Calculated properties

According to r²SCAN ΔSCF, a random atom in amorphous gallium zinc oxide with an atomic Ga:Zn ratio of 1:5 (defect-free) (remark: not checked against measurements; a learned potential made the glass) has a Zn 2p ⟨ΔE$_b$⟩ over 14 sites (zero at the mean Zn binding energy of the film without defects) of 0.06 eV, a minimum ΔE$_B$(Zn 2p) over 14 sites, referenced to the mean for Zn in the defect-free film of -0.69 eV, a highest Zn 2p core-level shift among 14 sites, relative to the mean Zn 2p binding energy of the defect-free film of 0.88 eV, a dispersion (1 s.d.) of zinc 2p core-level shifts among 14 sites of 0.39 eV, a site-averaged Zn 2p CLS in 3-fold oxygen coordination (3 sites, site BE minus mean Zn BE in the defect-free film) of 0.64 eV and a site-averaged Zn 2p CLS in 4-fold oxygen coordination (10 sites, site BE minus mean Zn BE in the defect-free film) of -0.10 eV.
According to DFT (PBEsol), the band of the O-H stretch of hydrogen-bonded OH bonded to Al and In (one mode per cell) at the reacting site after the step O-AlCl2* + H2O → O-AlCl(OH)* + HCl (earlier: AlCl3 monomer binds at O-H and loses Cl as HCl) on amorphous InGaZnO$_4$ surface carrying 6.9 × 10¹⁴ OH/cm² (supercell cross-section 1.2 nm²) (remark: one small patch, and a learned potential made the glass; the product may have lower forms) has a d$_{avg}$ of the bonds involved in the stretching mode of 1.025 Å.
At the rev-vdW-DF2 level, the band of the bend of SH bonded to Ge (3 modes per cell) at the reacting site before the step S-H* + Hf(NMe2)4 → S-Hf(NMe2)3* + HNMe2 on Ge(100)-(2×1) with coadsorbed SH and H (one pair per dimer, all SH along one edge of the dimer row) (supercell cross-section 1.3 nm²) shows an intensity-weighted harmonic frequency ΣI_iω_i/ΣI_i of 697 1/cm.
According to RPBE//rev-vdW-DF2, SiHBr$_3$* → SiBr$_3$* + H* on the Si-terminated Mo$_5$Si$_3$(110) surface (remark: the saddle is mainly another motion than the bond's breaking) has an apparent activation barrier, referenced to the gas-phase reactant of 0.52 eV.
At the DD-PBE0 on r²SCAN geometries level, amorphous GeSe with one added Ru atom (energetically preferred site of each cell, arithmetic mean over cells) (remark: not checked against measurements; a learned potential made the glass; a charge between them is left out, as it didn't stay on the guest) shows a (2+/0) transition level above the valence band of 0.40 eV.
According to r²SCAN+rVV10, a single P adatom on unpassivated W-terminated WC(0001) (remark: this method missed its lab check on barriers) has a minimum activation energy for surface diffusion by hopping of 0.615 eV.
At the harmonic transition-state theory on r²SCAN+rVV10//rev-vdW-DF2 level, the surface reaction Ni(tmeda)Cl$_2$(a) + AlI$_2$(a) → Ni(tmeda)Cl(a) + AlClI$_2$(a) on a slab of Al-terminated NiAl(100) (tmeda: tetramethylethylenediamine) (remark: the same calculation in rev-vdW-DF2 missed its lab check on barriers; an adsorbate has partly split; the barrier may be far too high, as the path may not begin at the reactant's lowest pose; only an estimate, as no saddle converged; further bonds break past the saddle) shows a log10 of the forward rate constant in s⁻¹ at 200 °C, per site at unit coverages of 0.5, a log10 of the forward rate constant in s⁻¹ at 300 °C, per site at unit coverages of 2.7 and a log10 of the forward rate constant in s⁻¹ at 400 °C, per site at unit coverages of 4.3.
According to r²SCAN+rVV10 on rev-vdW-DF2 geometries, an ordered monolayer of the alcohol C4H10O (R-OH → RO* + H*, R = butyl, H* on a surface anion) on clean rutile SnO$_2$(110) slab (coverage 4.66 molecules nm⁻², 2 per surface cell) (remark: this kind of calculation missed its lab check; sensitive to the slab's thickness; such changes were mostly too negative; protons moved, so the layer isn't quite the equation's product) has a change in work function after coating, taken as the vacuum-level step with band bending neglected of -2.24 eV.
According to transition-state theory with Eckart tunneling on PW6B95-D3(BJ)//ωB97X-D3(BJ), the reaction Nb(CH$_3$)$_3$Cl$_2$(g) + SiH$_3$N(CH$_3$)$_2$(g) → Nb(N(CH$_3$)$_2$)(CH$_3$)$_3$Cl(g) + SiH$_3$Cl(g) (ligand exchange) (remark: not checked against measurements) has a decadic logarithm of the reaction rate constant in cm³ per molecule per second at 100 °C in the high-pressure limit of -25.2, a decadic logarithm of the reaction rate constant in cm³ per molecule per second at 200 °C in the high-pressure limit of -23.3, a decadic logarithm of the reaction rate constant in cm³ per molecule per second at 300 °C in the high-pressure limit of -22.1 and a decadic logarithm of the reaction rate constant in cm³ per molecule per second at 400 °C in the high-pressure limit of -21.1.
According to B3LYP-D4/C-PCM with 12 explicit outer waters, the [TiO(C$_3$H$_3$O$_4$)(H$_2$O)$_3$]⁺ cation in water (octahedral, singlet, ligand bound by 2 carboxyl O, protonated at carboxyl O; ligand, in any protonation state: malonate) has an average Ti–O bond distance for coordinated carboxy groups of 2.104 Å, a mean distance from titanium to its oxo oxygen atoms of 1.664 Å, a ⟨r(Ti–OH2)⟩ of 2.052 Å, a H-bond count with outer waters (solute as donor) of 7 and a total number of HBs accepted from the outer solvating waters of 2.
According to DFT (r2SCAN), a nearest-neighbor O$_{\mathrm{i}}$–C$_{\mathrm{i}}$ pair in 4H-SiC (P6$_3$mc) (4H polytype, charge -2, on the C site with 4 Si at 1.88 to 1.90 Å, atom: C with 1 O at 1.44 Å, 1 C at 1.47 Å and 2 Si at 1.74 to 1.88 Å, part of the defect) has a C Bader charge q (ground state) of -0.89 e.
According to LC-ωPBE-D3(BJ)/SMD//B3LYP-D4, the aqueous cleavage of the Si-O bond of Si(CH3)(OH)2-OSiH3 (a cluster model of a low-k organosilicate) by water (helped by H3PO4) (3 further explicit waters, etchant at 1 mol/L, associative path) (remark: this method missed its lab check; a structure keeps a stray imaginary mode) has a ΔG$_{PC}$ relative to isolated reactants (T = 25 °C) of 30.9 kJ mol⁻¹.
At the RPBE on r²SCAN geometries level, vacancy-assisted Si migration in VN (P-6m2) (substituting for V, as a complex with a vacant V site) (remark: the same calculation in r2SCAN missed its lab check; a structure wasn't relaxed in its final electronic state) shows an extrinsic diffusion activation energy (fixed vacancy concentration) of 1.89 eV.
According to DFT (PBEsol), the band of the Si-O stretch of OH bonded to Si (3 modes per cell) at the reacting site before the step O-H* + Si(nPr)(OMe)3 → O-Si(nPr)(OMe)2* + MeOH on amorphous SiO$_2$ surface carrying 4.1 × 10¹⁴ OH/cm² (supercell cross-section 1.5 nm²) (remark: not checked against measurements; one small patch, and a learned potential made the glass; less sure, as it couples to atoms that were held; rough, from few k-points) has an infrared band strength per cell, summed over the two in-plane axes of 490 km/mol.
At the r²SCAN+rVV10//rev-vdW-DF2 level, atomic H adsorbed on Si-terminated tetragonal MoSi2(112) precovered with 3.6 (Cp) per nm² (cell cross-section 1.65 nm^2) (remark: the same calculation in rev-vdW-DF2 missed its lab check on clean surfaces; the search may have missed a lower arrangement of the layer) shows an E$_f$ [reference species: H$_2$(g)] of -0.29 eV.
According to DFT (r2SCAN), V migration by the interstitial mechanism in NiSi (Pnma) (axes b < a < c) (remark: not checked against measurements) has a migration energy along [010] of 2.40 eV, an upper bound on the migration barrier within the (001) plane of 2.71 eV, an upper bound on the 3D migration barrier of 2.75 eV, a highest saddle-point energy along the V diffusion path relative to bulk V of 4.15 eV, a relative energy of the true interstitial configuration, referenced to the most stable configuration with the atom on a host site of 1.98 eV and an activation energy for migration as a true interstitial, with no stop on a host atom's site of 0.73 eV.
At the transition-state theory with Eckart tunneling on r²SCAN-D4//ωB97X-D3(BJ) level, the gas-phase protolysis SiH2I2 + PH3 → PH2SiH2I + HI (remark: the same calculation in ωB97M-V missed its lab check on rates) shows a decadic logarithm of the reaction rate constant in cm³ per molecule per second at 100 °C in the high-pressure limit of -25.0, a decadic logarithm of the reaction rate constant in cm³ per molecule per second at 200 °C in the high-pressure limit of -22.5, a decadic logarithm of the reaction rate constant in cm³ per molecule per second at 300 °C in the high-pressure limit of -20.9 and a decadic logarithm of the reaction rate constant in cm³ per molecule per second at 400 °C in the high-pressure limit of -19.7.
According to r²SCAN ΔSCF on r²SCAN+rVV10 geometries, a C atom (bonded to H and 2 C; one of 3 alike) of intact adsorbed aniline on unpassivated silicon (100) in the p(2×2) tilted-dimer structure (θ = 0.85 nm⁻²) (remark: not checked against measurements) has an initial-state part of the C 1s shift (relative to C bonded to H and 2 C in gaseous aniline, a mean over 3 such atoms) of 1.53 eV.
According to binary-encounter-Bethe (BEB) theory on G0W0 levels//ωB97X-D3(BJ), gaseous WSF3 (name: trifluorosulfidotungsten) (remark: not checked against measurements) has an ionization rate constant K$_{iz}$ for Maxwellian electrons at T$_e$ = 2 eV of 2.3e-16 m³/s, an ionization rate constant K$_{iz}$ for Maxwellian electrons at T$_e$ = 3 eV of 1.9e-15 m³/s, an ionization rate constant K$_{iz}$ for Maxwellian electrons at T$_e$ = 5 eV of 1.3e-14 m³/s and an ionization rate constant K$_{iz}$ for Maxwellian electrons at T$_e$ = 10 eV of 7e-14 m³/s.
At the ωB97M-V//ωB97X-D3(BJ) level, the gas-phase oxidative addition of SiHCl$_3$ to Pt(CH$_3$)$_2$ to form PtH(SiCl$_3$)(CH$_3$)$_2$ (remark: this method missed its lab check on transition metals' reaction enthalpies; a species has a lower, rearranged form; the bond is only partly broken in the product) shows a reaction enthalpy ΔH$_r$ (298 K) of -96.9 kJ mol⁻¹, a reaction Gibbs energy Δ$_r$G at 100 °C and 1 bar of -36.5 kJ mol⁻¹, a reaction Gibbs energy Δ$_r$G at 200 °C and 1 bar of -19.5 kJ mol⁻¹, a reaction Gibbs energy Δ$_r$G at 300 °C and 1 bar of -2.5 kJ mol⁻¹ and a reaction Gibbs energy Δ$_r$G at 400 °C and 1 bar of 14.4 kJ mol⁻¹.
At the r²SCAN+rVV10 level, the reaction O-H* + (O)2SiCl2* → (O)3SiCl* + HCl (later ligand exchange; following O-H* + SiCl4 → O-SiCl3* + HCl and then O-H* + O-SiCl3* → (O)2SiCl2* + HCl; the grafted Si is bonded to two O of the surface) on hydroxylated α-Al$_2$O$_3$(0001) surface bearing 15.3 bridging OH per nm² (slab area 1.37 nm² per cell) shows a post-step minus pre-step surface dipole moment per cell (outward positive, any released gas excluded) of 0.24 e Å.
According to G0W0@ωB97X-D3(BJ)//ωB97X-D3(BJ), gaseous OCH2CF3 (name: 2,2,2-trifluoroethoxyl radical) (remark: not checked against measurements) has an ionization energy of occupied level 19, counted from the highest, degenerate levels grouped of 31.9 eV, an ionization energy of occupied level 20, counted from the highest, degenerate levels grouped of 33.5 eV, an ionization energy of occupied level 21, counted from the highest, degenerate levels grouped of 38.6 eV and an ionization energy of occupied level 22, counted from the highest, degenerate levels grouped of 41.4 eV.
According to rev-vdW-DF2//r²SCAN+rVV10, the reaction Hf* + 4 F* + 2 CH3SH(g) → Hf vacancy + HfF2(SCH3)2(g) + 2 HF(g) at a top Hf atom (originally bonded to 6 F; already out on the surface, 6.3 Å from its lattice site) on fluorinated m-HfO$_2$(-111) with 18.3 F/nm² (with surface reconstruction, 1.31 nm² surface cell) (remark: r2SCAN+rVV10 missed its lab check on which materials etch; the surface has many rebuilt forms, and lower ones may exist; the surface is metastable, as it has a lower form) has an overall reaction energy, normalised to the number of atoms removed of 3.86 eV.
At the HISS level, the point defect Ag$_{\mathrm{Ga}}$ in CuAu-type InGaAs$_2$ (net magnetization 0 μB (q = 0), 1 μB (q = -1)) (remark: the spin is unsure; such values missed their lab check) shows an E$_{em}$ for electron capture at q = 0 (vertical, if radiative) of 0.67 eV, a vertical photoionization energy for electron emission from charge state -1 of 0.83 eV, a vertical emission energy for radiative capture of a hole by the defect in charge state -1 of 0.11 eV and a vertical hole photoionization energy of the defect in charge state 0 of 0.28 eV.
According to DFT (r2SCAN), an O atom (neighbours Ga at 1.88 Å (which has 5 O), In at 2.06 Å (6 O), In at 2.17 Å (6 O); 3.12 Å from the defect) at an O vacancy (charge 0; the missing O was bonded to 3 Ga; nearest metals Ga at 1.5 Å, Ga at 1.5 Å, Ga at 2.4 Å, Ga at 3.0 Å and Ga at 3.0 Å) in amorphous indium gallium oxide with an atomic In:Ga ratio of 1:2 (remark: not checked against measurements; a learned potential made the glass; with the core hole its sign may differ) has an initial-state O 1s core-level shift (CLS) from the mean O binding energy in the defect-free film of -0.59 eV and an initial-state O 1s core-level shift (CLS) from the same atom's binding energy in the pristine structure of -0.67 eV.
At the CCSD(T)//ωB97X-D3(BJ) level, gaseous ZnMe(iBu) (name: isobutyl(methyl)zinc) shows a vertical ionization energy of 8.93 eV.
At the r²SCAN with half a core hole level, an O atom (neighbours Ga at 1.86 Å (which has 4 O), In at 2.13 Å (4 O), In at 2.19 Å (5 O); 1.49 Å from the defect) at an O vacancy (charge +2; the missing O was bonded to 2 In and 1 Ga; nearest metals Ga at 1.8 Å, In at 2.4 Å, In at 2.6 Å, Zn at 3.2 Å and In at 3.5 Å) in amorphous In-Ga-Zn oxide (In:Ga:Zn = 5:1:6) (1 eV broadening, energy scale calibrated to ZnO's measured peak) (remark: such values missed their lab check; a learned potential made the glass) shows a rising-edge energy at 0.25 Mb in the O K-edge absorption spectrum of 531.41 eV, an O K-edge XAS intensity-weighted average energy (IWAE, 528–548 eV) of 538.36 eV, an E$_{peak}$ (O K-edge XAS, peak 1 of 2) of 533.5 eV and an O K-edge photoabsorption peak location (no. 2 of 2) of 545.4 eV.
At the one-shot HSE06 on r²SCAN+rVV10 orbitals and geometries level, anatase TiO$_2$ (101) (bulk I41/amd, free-standing slab, 6 cation layers) (2×1 cell, bare, 2 Sm on Ti sites and 1 O vacancy per 39 Å² cell, dopants in the middle layers) (remark: not checked against measurements; the k-mesh can miss a band edge; 4f levels left out) shows a depth of the valence band maximum below the higher of the two surface vacuum levels of 8.41 eV and an ionisation energy on the lower-vacuum-level side of 8.07 eV.
According to DFT (r2SCAN), the recoil ejection of F from the surface of initially bare Mo(100), then modified (added F: 2.5 per nm²) (kick along the outward normal to the F atom, which has 2 F-Mo bonds to the surface and is outermost, 0.79 nm² cell at 0 K) has a mean F–Mo anchoring bond length, pre-kick of 2.14 Å, an initial Bader charge of the F recoil atom of -0.69 e and a mean Bader charge ⟨q_Mo⟩ of its bonding partners before the recoil of 0.26 e.
According to hybrid DFT (HSE06), interstitial O near the interface of HfO2 on Ge(001) (1.1 Å into the Ge from interface 1, the upper (001) face of Ge against HfO2, bonded to 2 Ge at charge +2, bonded to 1 Ge + 1 Hf at charge -2) (remark: one site in one model; a metastable level; includes a wider rearrangement of the stack; not converged with the cell's size; this method missed its lab check) has an energy of the +1/0 charge transition level above the valence-band maximum of germanium of 0.01 eV, a trap level depth E$_c$ − E$_t$ for the +1/0 transition, relative to E$_c$ of germanium of 0.66 eV, an E(+1/0) − E$_V$, with E$_V$ of amorphous HfO$_2$ of 1.88 eV and a depth of the (+1/0) defect level below the conduction band edge of amorphous HfO$_2$ of 3.67 eV.
According to hybrid DFT (HSE06), a Ga dangling bond (backed by three N) with added SH near the interface of HfO2 on GaN(0001) (Ga-face GaN(0001)/HfO$_2$, interface no. 1, 0.7 Å on the GaN side) (remark: one site in one model; the site was built around H, so may be tight; a lower structure may be missing; the passivant also bonds to other atoms; its depth differs with its charge; not checked against measurements) has a passivation reaction energy (negative if exothermic) exchanging atoms with orthorhombic S8 and H2 molecules (Fermi level at mid-gap of GaN) of -0.70 eV and a passivation ΔE (exothermic negative) for reaction with H$_2$S giving off 1/2 H$_2$, Fermi level at gap center of GaN of -0.27 eV.
According to HSE06 on r²SCAN geometries, an O atom (bonded to 2 Ga and 1 Zn; 2.66 Å from the defect) at an O vacancy with one H 2.2 Å away (charge -1; as H on metal; the missing O was bonded to 2 In and 1 Zn; the metals nearest to the vacant site are Zn at 1.7 Å, In at 2.0 Å, In at 2.4 Å, Zn at 2.9 Å and Ga at 3.5 Å) in amorphous mixed oxide of indium, gallium and zinc in the atomic proportions 2:1:2 (remark: such values missed their lab check; a learned potential made the glass; metals trap two of the electrons, and in HSE06 such forms are almost never as stable as charge +1) has a ¹⁷O C_Q of 6.13 MHz.